tetragonal LaBiS (No. 129) by r2SCAN, intrinsic part, bands filled at 300 K => σSH (r2SCAN) 120 ħ/e S/cm, unconventional spin Hall conductivity (r²SCAN, spin polarisation along the spin flow) 10 ħ/e S/cm
Hf3Ta2C5 (Immm) by r2SCAN, intrinsic part, bands filled at 300 K => σSH (r2SCAN) -185 ħ/e S/cm, unconventional spin Hall conductivity (r²SCAN, spin polarisation along the spin flow) 50 ħ/e S/cm
MgIr2Sn2 (Pmmn) by r2SCAN, intrinsic part, bands filled at 300 K => σSH (r2SCAN) 574 ħ/e S/cm, unconventional spin Hall conductivity (r²SCAN, spin polarisation along the spin flow) 138 ħ/e S/cm
PtPaSe (P4/nmm) by r2SCAN, intrinsic part, bands filled at 300 K => σSH (r2SCAN) -168 ħ/e S/cm, unconventional spin Hall conductivity (r²SCAN, spin polarisation along the spin flow) 259 ħ/e S/cm
β-WB (Cmcm) by r2SCAN, intrinsic part, bands filled at 300 K => σSH (r2SCAN) -228 ħ/e S/cm, unconventional spin Hall conductivity (r²SCAN, spin polarisation along the spin flow) 179 ħ/e S/cm
orthorhombic Ta3Mo3N4 (No. 38) by r2SCAN, intrinsic part, bands filled at 300 K => σSH (r2SCAN) -198 ħ/e S/cm, unconventional spin Hall conductivity (r²SCAN, spin polarisation along the spin flow) 328 ħ/e S/cm
Ti10Ta5C12 (P31m) by r2SCAN, intrinsic part, bands filled at 300 K => σSH (r2SCAN) -605 ħ/e S/cm
Ir3Sn2Sb (Cmcm) by r2SCAN, intrinsic part, bands filled at 300 K => σSH (r2SCAN) 338 ħ/e S/cm, unconventional spin Hall conductivity (r²SCAN, spin polarisation along the spin flow) 340 ħ/e S/cm
orthorhombic Ta8MoGa2Ge (No. 66) by r2SCAN, intrinsic part, bands filled at 300 K => σSH (r2SCAN) -548 ħ/e S/cm, unconventional spin Hall conductivity (r²SCAN, spin polarisation along the spin flow) 120 ħ/e S/cm